Simulation summary

Within rVV10, monoclinic Hf₄Se₁₀Ta (C2/m, monoclinic) is found to have an electronic density of states near the Fermi level (within about 0.4 eV) of 0.291 states/eV per atom.
Cd substituting for Al (Cd_Al) (site 1 of 2) in tetragonal Al₃Ni₄Zn (P4/mmm, tetragonal) (substitution level 1/12) was studied in r2SCAN, where its electronic density of states near the Fermi level (within about 0.4 eV) equals 0.487 states/eV per atom.
Within r2SCAN, Sn substituting for Al (Sn_Al) in tetragonal AlCoPt₂ (I4/mmm, tetragonal) (substitution level 1/8) is found to have an electronic density of states near the Fermi level (within about 0.4 eV) of 0.285 states/eV per atom, a spin polarization P close to the Fermi level of -19.77 %, a net μ_spin per cell of 17.47 Bohr magnetons and a largest on-site spin moment of 2.030 Bohr magnetons.
Within r²SCAN+rVV10, Pt substituting for Ni (Pt_Ni) in cubic NiTi₂ (Fd3̄m, cubic) (substitution level 1/8) is found to have an electronic density of states near the Fermi level (within about 0.4 eV) of 1.165 states/eV per atom.
Within vdW-DF2, a neutral Ge vacancy (site 4 of 5) in Sn2Ge5C (Pm) (32-atom cell) is found to have an electronic density of states near the Fermi level (within about 0.4 eV) of 0.247 states/eV per atom.
Ge substituting for C (Ge_C) (site 7 of 7) in rhombohedral C₇Si₆Ta (R3m, rhombohedral) (14.3% Ge substitution) was studied in r²SCAN+D3(BJ)+SOC, where its electronic density of states near the Fermi level (within about 0.4 eV) equals 0.185 states/eV per atom.
hexagonal Ca₂In₃Rh (P6₃/mmc, hexagonal) was studied in HSE06, where its electronic density of states near the Fermi level (within about 0.4 eV) equals 0.408 states/eV per atom.
Within HSE06, the neutral Ga vacancy (V_Ga) in orthorhombic BaGa₂Si₂ (Cmcm, orthorhombic) (30-atom supercell) is found to have an electronic density of states near the Fermi level (within about 0.4 eV) of 0.202 states/eV per atom.